Computed values

When HfMo4N5 (C2/m) is calculated with SevenNet-l3i5 (machine-learned potential), the formation energy is -0.56 eV per atom. When HfTaNbC₃ (P3̄m1, trigonal) (P-3m1 order with 33% unlike pairs) is calculated with DFT (PBE), the formation energy is -0.78 eV per atom. We ran DFT (r2SCAN) on TaSiC₂ (P6₃mc, hexagonal) (remark: doubtful: it includes the strain energy of another functional's geometry) and found that its formation energy is -0.01 eV per atom. When BaSrHf2O6 (Fm-3m) is calculated with WC (remark: doubtful: it includes the strain energy of another functional's geometry), the formation energy is -3.55 eV per atom. We ran r2SCAN+D3(BJ) on InBP₂ (P3m1, trigonal) and found that its formation energy is 0.08 eV per atom. When Zr4O7Te (Pmm2) is calculated with DFT (r2SCAN) (remark: doubtful: it includes the strain energy of another functional's geometry), the formation energy is -3.25 eV per atom. We ran PBE+D3 on In₃GaSe₂S₂ (P3m1, trigonal) (remark: doubtful: it includes the strain energy of another functional's geometry) and found that its formation energy is -0.56 eV per atom. We ran DFT (r2SCAN) on Cs₂PtI₃F₃ (Fmm2, orthorhombic) and found that its formation energy is -1.67 eV per atom. We ran TPSS on Pb₂CGe (Pmn2₁, orthorhombic) (remark: doubtful: it includes the strain energy of another functional's geometry) and found that its formation energy is 0.98 eV per atom. When Lu₃ZrTe₄ (Pm3̄m, cubic) is calculated with DFT (PBEsol), the formation energy is -0.96 eV per atom. We ran DFT (PBE) on Y₂CdSe₄ (P3m1, trigonal) (P3m1 order with 25% unlike pairs) (remark: doubtful: it includes the strain energy of another functional's geometry) and found that its formation energy is -1.20 eV per atom. When Co3Fe (Pm-3m) is calculated with DFT (LDA), the formation energy is 0.03 eV per atom. We ran rVV10 on WZrSe₄ (P3m1, trigonal) and found that its formation energy is -0.69 eV per atom. When Ba₂AuVO₆ (I4/mmm, tetragonal) is calculated with PBE+U, the formation energy is -2.21 eV per atom. We ran PET-OMat-S+D3(BJ) (machine-learned potential) on Ga4AlPAs4 (Cm) and found that its formation energy is -0.33 eV per atom. When Mn₂ZrTiO₆ (R3, rhombohedral) is calculated with revPBE (remark: doubtful: it includes the strain energy of another functional's geometry), the formation energy is -2.27 eV per atom.